Calculated properties

compound  symmetry  case  functional  remark  result
2H-WSe2  -  Se vacancy defect adjacent to a N dopant on a Se site, 2H polytype, at the measured lattice, charge 0, C1 but nearly C3v symmetry, local vibrational mode: the highest of 3, mainly a stretch of W-N  r2SCAN  -  fraction of the mode's kinetic energy localized on the defect's N atom 0.96; fractional contribution to the mode kinetic energy from a W neighbour 1.94 Å away from the N of the defect 0.03; vibration angle of the defect's N atom with respect to the c-axis 87 deg
a-InGaZnO4 (6.9 OH/nm²)  -  band of the antisymmetric C-H stretch of CH3 bonded to C (6 modes per cell) at the reacting site before the step O-SiH2(NHtBu)* + H2O → O-SiH2(OH)* + tBuNH2 (earlier: SiH2(NHtBu)2 binds at O-H and loses NHtBu as tBuNH2), 1.2 nm² cell  PBEsol  not checked against measurements; one small patch, and a learned potential made the glass  integrated IR absorption intensity per cell, polarised along the surface normal 30 km/mol
a-SiO2 surface, F surface density 4.1 nm⁻²  -  etch step (*O)2SiF2 + CF3(g) → (*O)SiF2• + *OCF3 (CF3• breaking the Si-O back bond, from the O side; once the site has reacted with 1 HF), at a site where one Si atom starts bonded to F at 1.56, F at 1.57, O at 1.60, O at 1.60 Å, 1.45 nm² cell  transition-state theory on RPBE//r²SCAN+rVV10  r2SCAN+rVV10 missed its lab check on barriers; a structure isn't fully relaxed; one patch of a glass that a learned potential made; one site of one small amorphous model; semilocal DFT tends to lower or remove radicals' barriers; the surface is metastable, as it has a lower form  lg(r/s⁻¹) per free surface site at 25 °C, starting from the gas at a pressure of 1 Torr -65.4; lg(r/s⁻¹) per free surface site at 250 °C, starting from the gas at a pressure of 1 Torr -36.6; lg(r/s⁻¹) per free surface site at 600 °C, starting from the gas at a pressure of 1 Torr -21.1
substitutional S on Al sites at the RuAl(110)/O-terminated α-quartz SiO2(0001) coincidence interface  -  most stable site, one solute atom per 1.26 nm², matched at 10:6 surface cells, rotated by 0°, SiO2 strained by 1.1% and -1%  r2SCAN  an idealized interface, with no sites tried inside the SiO2; the partner has distorted; may not be fully relaxed; the host has moments that may be an artifact; the interface was relaxed in a higher electronic state  smallest S-Ru spacing around the S solute 2.28 angstrom; smallest S-Al spacing around the S solute 2.42 angstrom; smallest S-O spacing around the S solute 3.13 angstrom; Bader charge on the S solute atom -0.89 e; atomic volume of the S solute (Voronoi) 17.6 Å³
the reaction CO* → C* + O* on Al-terminated D023-ZrAl3(110)  -  -  harmonic transition-state theory on r²SCAN+rVV10//rev-vdW-DF2  the same calculation in rev-vdW-DF2 missed its lab check on barriers; no saddle was found on the path  log₁₀ of the forward rate constant kf (s⁻¹) at 200 °C 8.6; log₁₀ of the forward rate constant kf (s⁻¹) at 300 °C 9.2; log₁₀ of the forward rate constant kf (s⁻¹) at 400 °C 9.7; log10 of the reverse reaction rate per site in s⁻¹ at unit coverages and 300 °C -5.2; log10 of the reaction probability per incident gas molecule at 300 °C 0.0
Ge  -  C at a substitutional site adjacent to C at a substitutional site, net spin 0 μB at charge 0 and 1 μB at charge -1  DD-r²SCAN  the pair isn't bound at some charges; one vibration describes it poorly; from an extrapolated curve; such barriers missed their lab check, and real ones can be far lower  classical barrier to electron trapping by the defect in charge state 0, from configuration-coordinate curves 0.38 eV; activation barrier for capture of an electron at charge 0, Marcus model 0.05 eV; ΔEb for h⁺ capture (Marcus), initial charge state -1 0.04 eV
the reaction Rh(acac)(cod)* → Rh(cod)* + acac* on Rh(211) precovered with 7.9 NH per nm²  -  1.78 nm² cell, acac: acetylacetonate, cod: 1,5-cyclooctadiene  r²SCAN+rVV10//rev-vdW-DF2  the same calculation in rev-vdW-DF2 missed its lab check on clean surfaces' barriers; any barrier to entering the layer is left out; the slab's lower magnetic state isn't used  transition-state energy relative to the gas-phase reactant -0.67 eV
hcp-Ru STGB (10-13)[1-210] with F solute  -  substituting for Ru 1.4 Å from the boundary plane, one solute atom per 0.67 nm²  r2SCAN  this method missed its lab check  segregation energy ΔE_seg from a bulk Ru substitutional site (negative if bound) -0.51 eV
V_O in a-In2O3  -  180-atom sample no. 1  HSE06 (relaxed in HSE06) + transition-state theory with r²SCAN prefactors  a learned potential made the glass; not checked against measurements; corrected for the glass's own relaxation; a lower path may be missing  log10 D0 (cm²/s), q = +2, 100–400 °C -1.5
dissociation of adsorbed CH3CH2OH into adsorbed CH3CH2O and H on PF3-precovered Ir(111) (2.9 PF3 per nm²)  -  1.03 nm² cell  harmonic transition-state theory on optB88-vdW//rev-vdW-DF2  the same calculation in rev-vdW-DF2 missed its lab check on clean surfaces' barriers  log₁₀ of the forward rate constant kf (s⁻¹) at 200 °C 6.8; log₁₀ of the forward rate constant kf (s⁻¹) at 300 °C 7.8; log₁₀ of the forward rate constant kf (s⁻¹) at 400 °C 8.5; log10 of the reverse reaction rate per site in s⁻¹ at unit coverages and 300 °C 8.8
aqueous conversion of [Sn(HPO4)(OH)(H2O)]⁻ (trigonal pyramidal, singlet, ligand bound by 1 phosphoryl O, protonated at phosphoryl O) to [Sn(H2PO4)(OH)2(H2O)]⁻ (seesaw, singlet, ligand bound by 1 phosphoryl O, protonated at phosphoryl O ×2)  -  balanced by liquid water; ligand, in any protonation state: phosphate  ωB97M-V/SMD//B3LYP-D4 with 12 explicit outer waters and a learned potential's vibrations  not checked against measurements; unsure by about 10 kJ/mol  standard Gibbs free energy change at 25 °C 25.0 kJ/mol
short-circuited W(110)/HfO2(001)/W(110) capacitor with a polar Pca2_1 film  -  8 cation planes thick, bcc W strained to fit the film, abrupt single-domain model, polarization counted from cubic fluorite, with 1/2 O removed for each outermost cation at its top interface, polarized away from the top interface  PBEsol on r²SCAN+rVV10 geometries  not checked against measurements  out-of-plane E-field in the film (negative if depolarizing) 2.9 MV/cm
tetragonal perovskite PbTiO3  -  Nb dopant on a Pb site, in the growth that favours it most, with chemical potentials relative to the elements of -3.69 eV for Nb and 0 eV for Pb  r²SCAN with HSE06 band edges  not checked against measurements  formation energy at the VBM for charge state +3 -3.28 eV; formation energy at the VBM for charge state +2 -1.50 eV; defect formation energy E^f for a mid-gap Fermi level 1.30 eV
diamond cubic Si  Fd-3m  Ge on Si's site next to Te on Si's site, net spin 0 μB at charge +2 and 1 μB at charge +1  DD-r²SCAN  -  mass-weighted displacement ΔQ between charge states +2 and +1 0.47 amu^½ Å; maximum displacement of any atom between the q = +2 and q = +1 geometries 0.03 angstrom
NiCp2 adsorbed on Ni/Si-terminated NiSi(111) precovered with 5.2 Cl per nm²  -  1.54 nm² cell  r²SCAN+rVV10//rev-vdW-DF2  the same calculation in rev-vdW-DF2 missed its lab check on clean surfaces; the layer rearranges into a higher form than its reference, and a lower one may exist; the search may have missed a lower arrangement of the layer  chemisorption or physisorption energy (negative if bound) -1.03 eV; shift in adsorption energy vs. the clean surface (positive if weaker) 0.74 eV
S on O's site near the interface of amorphous HfO2 on monolayer WS2  -  3.0 Å into the amorphous HfO2 from interface 1, at a site bonded to 3 Hf  HSE06+D3(BJ)  one site in one model; one charge is only metastable; includes a wider rearrangement of the stack; this method missed its lab check; includes rebonding  vertical level for charge +1 → 0 above the VBM of monolayer WS2 1.45 eV; relaxation energy after the vertical transition from charge +1 to 0 1.67 eV; mass-weighted displacement ΔQ between charge states +1 and 0 21.3 amu^½ Å
the reaction TiBr4* → TiBr3* + Br* on Si-terminated C54-TiSi2(111) precovered with 3.7 N(CH3)2 per nm²  -  1.36 nm² cell  harmonic transition-state theory on rev-vdW-DF2  this method missed its lab check on clean surfaces' barriers; an adsorbed state may be short-lived; the surface itself rearranges; the layer rearranges into a higher form than its reference, and a lower one may exist; the barrier may be far too high, as the top wasn't joined to the reactant; no saddle, as the path falls straight to the products; may be too fast, as any rise to the separated fragments isn't counted  log₁₀ of the forward rate constant kf (s⁻¹) at 200 °C -1.6; log₁₀ of the forward rate constant kf (s⁻¹) at 300 °C 0.7; log₁₀ of the forward rate constant kf (s⁻¹) at 400 °C 2.3
amorphous Ga-Zn oxide (Ga:Zn = 1:2)  -  defect-free, quenched sample 5  HSE06 ΔSCF on r²SCAN geometries  such values missed their lab check; a learned potential made the glass  Δ(ΔBE) vs. crystalline β-Ga2O3 (mean O 1s BE minus mean Ga 2p BE) -0.05 eV; shift in mean XPS binding energy difference (O 1s − Zn 2p), referenced to crystalline ZnO -0.18 eV
pristine (0001) facet of Re  -  ordered monolayer of the thiol C4H10S (R-SH → RS* + ½ H2, R = butyl)  rev-vdW-DF2  this kind of calculation missed its lab check  energetically most favorable coverage on a per-molecule basis (out of 3.81, 4.36 and 5.08) 4.36 molecules/nm²
amorphous 1:3:2 indium-gallium-zinc oxide  -  In atom (bonded to 6 O at 2.05 to 2.32 Å), defect-free, quenched sample 6  r²SCAN with semicore states  such values missed their lab check, which had only other elements; a learned potential made the glass  ¹¹⁵In quadrupolar coupling constant C_Q 231 MHz
ordered Hf0.5Zr0.5O2  Pc  La dopant on a Zr site adjacent to a F dopant on an O site, polar orthorhombic phase, Hf and Zr in alternate (001) planes, charge 0, on the O site with 2 Zr at 2.04 to 2.16 Å and 1 Hf at 2.13 Å  r2SCAN  -  net Bader charge of one oxygen atom located 3.1 Å from the centre of the defect -1.34 e; net Bader charge of one oxygen atom located 3.2 Å from the centre of the defect -1.34 e; net Bader charge of one oxygen atom located 3.3 Å from the centre of the defect -1.33 e; net Bader charge of one oxygen atom located 3.4 Å from the centre of the defect -1.33 e; net Bader charge of one oxygen atom located 3.5 Å from the centre of the defect -1.33 e; net Bader charge of one oxygen atom located 4.7 Å from the centre of the defect -1.34 e
cubic Y2O3  Ia-3  N on O's site next to a vacancy of O, charge 0, spin 1/2, about C1 symmetry, nucleus: N with 4 Y at 2.20 to 2.28 Å, part of the defect, 4.51 Å from the atom with the most spin  r²SCAN on HSE06 geometries  -  e²Qq/h (¹⁴N) -0.61 MHz; site spin magnetisation (Voronoi-cell integration) 0.034 electrons
monoclinic HfO2  P21/c  C on O's site next to La on Hf's site, on the O site with 3 Hf neighbours at a mean 2.08 Å, net spin 1 μB at charge +2 and 2 μB at charge +1, in a metastable form at charge +2  r2SCAN  it has rearranged away from the named sites; one charge is never the lowest (negative U); from an extrapolated curve; such barriers missed their lab check, and real ones can be far lower  classical barrier to electron trapping by the defect in charge state +2, from configuration-coordinate curves 0.45 eV
elementary step Si3H8* → SiH3SiHSiH3* + H* on CoSi(100) (Co/Si termination, CO precoverage 3.4 nm⁻²)  -  1.17 nm² cell  r²SCAN+rVV10//rev-vdW-DF2  the same calculation in rev-vdW-DF2 missed its lab check on clean surfaces' barriers; the barrier may be too low, as DFT didn't follow the whole path; the slab's lower magnetic state isn't used; the clean surface's value is doubtful  difference in gas-referenced transition-state energy between the covered and clean surfaces (covered − clean) 1.06 eV
ordered In0.75Al0.25As  P-43m  Ir dopant on an In site, an ordered alloy  HSE06  -  free-to-bound emission linewidth at 300 K (electron capture in charge state +1) 0.24 eV
reaction Mo((CH3)3CN)2(N(CH3)2)2* → Mo((CH3)3CN)2(CH3NCH2)(N(CH3)2)* + H* on Si-terminated tetragonal MoSi2(112) precovered with 4.8 Cl per nm²  -  1.65 nm² cell  RPBE//rev-vdW-DF2  the surface itself rearranges; the layer rearranges into a higher form than its reference, and a lower one may exist; it binds differently on the clean surface  difference in gas-referenced transition-state energy between the covered and clean surfaces (covered − clean) 3.60 eV
substitutional Mo on the Ni site at the NiAl(110)/Ru(0001) coincidence interface  -  one solute atom per 0.93 nm², matched at 8:15 surface cells, rotated by 30°, Ru strained by -0.2% and -2.2%  r2SCAN  not checked against measurements; an idealized interface, with no sites tried inside the Ru; the conductor would break within itself first  EFS^seg, bulk NiAl substitutional site to NiAl fracture surface (negative if bound) -0.12 eV
the aqueous cleavage of the Si-F bond of Si(OH)3-F by acid hydrolysis with H3O⁺  -  no further explicit waters, etchant at 1 mol/L, associative path  ωB97M-V/SMD//B3LYP-D4  this method missed its lab check; with so few waters the separated reactants lie too high, so the etchant seems too reactive  relative Gibbs energy of the pre-reactive complex (25 °C, separated reactants as zero) 5.2 kJ/mol; first transition-state free energy with respect to infinitely separated reactants (silicon–oxygen bond formation and hydrogen transfer, 25 °C) 51.4 kJ/mol; ΔG(INT) vs. separated reactants (adduct, 25 °C) 28.4 kJ/mol; relative Gibbs energy of TS2 (Si-F cleavage and H transfer, 25 °C, separated reactants = 0) 140.1 kJ/mol; Gibbs free energy of the product complex relative to the separated reactants at 25 °C 84.2 kJ/mol
gas-phase protolysis Si(CH3)3(N(CH3)2) + CH3CH2OH → Si(CH3)2(N(CH3)2)(OCH2CH3) + CH4  -  -  transition-state theory with Eckart tunneling on r²SCAN-D4//ωB97X-D3(BJ)  the same calculation in ωB97M-V missed its lab check on rates  base-10 logarithm of the limiting high-pressure rate constant k∞ in cm³ molecule⁻¹ s⁻¹ at 100 °C -38.6; base-10 logarithm of the limiting high-pressure rate constant k∞ in cm³ molecule⁻¹ s⁻¹ at 200 °C -33.8; base-10 logarithm of the limiting high-pressure rate constant k∞ in cm³ molecule⁻¹ s⁻¹ at 300 °C -30.7; base-10 logarithm of the limiting high-pressure rate constant k∞ in cm³ molecule⁻¹ s⁻¹ at 400 °C -28.4
β-Si3N4(0001) functionalized with 6.0 NH2 and 6.0 NH per square nanometer  -  reaction N-Zr(NEtMe)3* + N2H4 → N-Zr(NEtMe)2(NHNH2)* + HNEtMe (co-reactant's ligand exchange; following N-H* + Zr(NEtMe)4 → N-Zr(NEtMe)3* + HNEtMe; the grafted Zr is bonded to one NH and one NH2 of the surface), 1.50 nm² cell  r²SCAN+rVV10  this method missed its lab check on barriers  reaction barrier with respect to the adsorbed initial state 1.21 eV; barrier height measured from the separated reactants 0.35 eV; ΔE‡_rev (adsorbed products → TS) 0.24 eV
rutile SnO2  P4_2/mnm  Zn dopant on a Sn site adjacent to a Ga dopant on a Sn site, charge -2, spin 1/2, about Cs symmetry, nucleus: Sn with 6 O at 1.99 to 2.14 Å, 2.14 Å from the atom with the most spin  r²SCAN on HSE06 geometries  -  site spin magnetisation (Voronoi-cell integration) -0.007 electrons
diamond (C)  -  Mg at a substitutional site, net spin 1 μB at charge -1 and 0 μB at charge -2  HISS  such values missed their lab check  reorganisation energy λ for q = -1, starting at the q = -2 equilibrium geometry 0.18 eV; S (q = -1, from the q = -2 geometry) 1.8; accepting-mode phonon energy ħΩ for charge state -1, along the -1/-2 configuration coordinate 97 meV; reorganisation energy λ for q = -2, starting at the q = -1 equilibrium geometry 0.19 eV; S (q = -2, from the q = -1 geometry) 1.8; accepting-mode phonon energy ħΩ for charge state -2, along the -1/-2 configuration coordinate 103 meV